DFT results

a 3-atom Ru cluster on bare RuAl(110), lowest flat-lying form; GGA-PBEsol; minimum intra-cluster Ru-Ru bond length: 2.39 Å; shortest interatomic distance to Ru in the surface: 2.36 Å; net atomic charge summed over the cluster, Bader method: -1.35 e; cluster-projected net spin moment, Hirshfeld scheme: 0.0 Bohr magnetons; adhesion energy from a single-point free-cluster reference at the supported geometry (positive if bound): 12.54 eV
amorphous oxide with a metal composition of In:Ga:Zn = 2:1:2, O atom (bonded to 1 In and 3 Zn at 1.95 to 2.20 Å), defect-free, quenched sample 3; LAK on r²SCAN geometries (remark: such values missed their lab check; a learned potential made the glass; the sign means little, as η is near 1); oxygen-17 quadrupolar coupling C_Q: 1.87 MHz
gas-phase electron-impact dissociative ionization HfF + e⁻ → F⁺ + Hf + 2e⁻; PBE0-D3(BJ)//ωB97X-D3(BJ) (remark: not checked against measurements; an atom's spin-orbit lowering may be too small); thermochemical onset at 0 K: 24.18 eV
bare monoclinic ZrO2(-111), ordered monolayer of the alcohol C18H38O (R-OH → RO* + H*, R = octadecyl, H* on a surface anion), 2.25 molecules per nm², 1 per cell; optB88-vdW on rev-vdW-DF2 geometries (remark: this kind of calculation missed its lab check; such changes were mostly too negative); change in work function after coating, taken as the vacuum-level step with band bending neglected: -0.54 eV